Calculated properties

V$_{3}$Cr$_{2}$W$_{3}$ [#69] by MACE-MPA-0 (machine-learned potential) → modulus of rigidity (Hill average) 98.26 GPa, isotropic Young's modulus in the Voigt–Reuss–Hill (VRH) scheme 265.1 GPa, highest zone-center phonon frequency of the computed cell 300.9 cm^-1, enthalpy of mixing ΔH$_{mix}$ from the Im$\bar{3}$m end members V$_{3}$W$_{5}$ and V$_{3}$Cr$_{5}$ 53.10 meV per atom, Poisson's ratio (Hill) 0.349, longitudinal sound velocity v$_{l}$ (polycrystalline) 5.990 km s⁻¹
chalcopyrite magnesium silicon arsenide by DFT (PBEsol) → modulus of rigidity (Hill average) 27.00 GPa, isotropic Young's modulus in the Voigt–Reuss–Hill (VRH) scheme 70.82 GPa, elastic stiffness coefficient c$_{11}$ 99.44 GPa, elastic stiffness coefficient c$_{12}$ 45.91 GPa, elastic stiffness coefficient c$_{13}$ 53.22 GPa, elastic stiffness coefficient c$_{33}$ 67.99 GPa
MgPt4Ni3Pd [Fmm2] by EAM (force field) → modulus of rigidity (Hill average) 55.07 GPa, isotropic Young's modulus in the Voigt–Reuss–Hill (VRH) scheme 150.7 GPa, highest zone-center phonon frequency of the computed cell 414.9 cm^-1, enthalpy of mixing ΔH$_{mix}$ from the I4/mmm end members MgPt$_{4}$Pd$_{4}$ and MgPt$_{4}$Ni$_{4}$ 7.361 meV per atom, Poisson's ratio (Hill) 0.369, longitudinal sound velocity v$_{l}$ (polycrystalline) 4.309 km s⁻¹
Pb3SSeTe [P21/m] by PET-MAD-S 1.6 (machine-learned potential) → modulus of rigidity (Hill average) 11.76 GPa, isotropic Young's modulus in the Voigt–Reuss–Hill (VRH) scheme 28.87 GPa, Poisson's ratio (Hill) 0.228, longitudinal sound velocity v$_{l}$ (polycrystalline) 2.221 km s⁻¹, S-wave velocity of the polycrystalline material 1.319 km s⁻¹, Debye temperature from elastic wave velocities 132.7 K
AgCu3 [Imma] by PET-OMat-S (machine-learned potential) → modulus of rigidity (Hill average) 35.38 GPa, isotropic Young's modulus in the Voigt–Reuss–Hill (VRH) scheme 96.87 GPa, Poisson's ratio (Hill) 0.369, longitudinal sound velocity v$_{l}$ (polycrystalline) 4.280 km s⁻¹, S-wave velocity of the polycrystalline material 1.950 km s⁻¹, Debye temperature from elastic wave velocities 276.1 K
Ca$_{3}$AgIn$_{2}$ [#123] by PET-OMAD-S (machine-learned potential) → modulus of rigidity (Hill average) 18.16 GPa, isotropic Young's modulus in the Voigt–Reuss–Hill (VRH) scheme 46.96 GPa, elastic stiffness coefficient c$_{11}$ 52.23 GPa, elastic stiffness coefficient c$_{12}$ 26.46 GPa, elastic stiffness coefficient c$_{13}$ 34.30 GPa, elastic stiffness coefficient c$_{33}$ 45.03 GPa
RuSbS [#4] by PET-OMAD-S (machine-learned potential) → modulus of rigidity (Hill average) 79.61 GPa, isotropic Young's modulus in the Voigt–Reuss–Hill (VRH) scheme 199.7 GPa, highest zone-center phonon frequency of the computed cell 402.9 cm^-1, Poisson's ratio (Hill) 0.254, longitudinal sound velocity v$_{l}$ (polycrystalline) 5.563 km s⁻¹, S-wave velocity of the polycrystalline material 3.192 km s⁻¹
Ti$_{3}$N$_{4}$ (trititanium tetranitride) [#62] by DFT (PBEsol) → modulus of rigidity (Hill average) 72.00 GPa, isotropic Young's modulus in the Voigt–Reuss–Hill (VRH) scheme 196.1 GPa, Poisson's ratio (Hill) 0.362, longitudinal sound velocity v$_{l}$ (polycrystalline) 8.271 km s⁻¹, S-wave velocity of the polycrystalline material 3.852 km s⁻¹, Debye temperature from elastic wave velocities 604.3 K
Al$_{3}$BN$_{2}$P$_{2}$ [#156] by PET-MAD-S 1.6 (machine-learned potential) → modulus of rigidity (Hill average) 82.31 GPa, isotropic Young's modulus in the Voigt–Reuss–Hill (VRH) scheme 206.8 GPa, elastic stiffness coefficient c$_{11}$ 246.4 GPa, elastic stiffness coefficient c$_{12}$ 67.38 GPa, elastic stiffness coefficient c$_{13}$ 83.19 GPa, elastic stiffness coefficient c$_{33}$ 325.5 GPa
ordered Cs$_{0.75}$K$_{0.25}$ScTe$_{2}$ [#44] by PET-OMat-S (machine-learned potential) → modulus of rigidity (Hill average) 16.53 GPa, isotropic Young's modulus in the Voigt–Reuss–Hill (VRH) scheme 41.57 GPa, highest zone-center phonon frequency of the computed cell 230.1 cm^-1, enthalpy of mixing ΔH$_{mix}$ from the P63/mmc end members CsScTe$_{2}$ and KScTe$_{2}$ 4.675 meV per atom, Poisson's ratio (Hill) 0.257, longitudinal sound velocity v$_{l}$ (polycrystalline) 3.262 km s⁻¹
CuI2Cl [P21/m] by SevenNet-l3i5 (machine-learned potential) → modulus of rigidity (Hill average) 4.50 GPa, isotropic Young's modulus in the Voigt–Reuss–Hill (VRH) scheme 12.13 GPa, highest zone-center phonon frequency of the computed cell 177.8 cm^-1, Poisson's ratio (Hill) 0.349, longitudinal sound velocity v$_{l}$ (polycrystalline) 2.079 km s⁻¹, S-wave velocity of the polycrystalline material 1.001 km s⁻¹
Cd3ZnSSe3 [Amm2] by DFT (PBEsol) → modulus of rigidity (Hill average) 18.04 GPa, isotropic Young's modulus in the Voigt–Reuss–Hill (VRH) scheme 48.88 GPa, Poisson's ratio (Hill) 0.354, longitudinal sound velocity v$_{l}$ (polycrystalline) 3.849 km s⁻¹, S-wave velocity of the polycrystalline material 1.828 km s⁻¹, Debye temperature from elastic wave velocities 207.1 K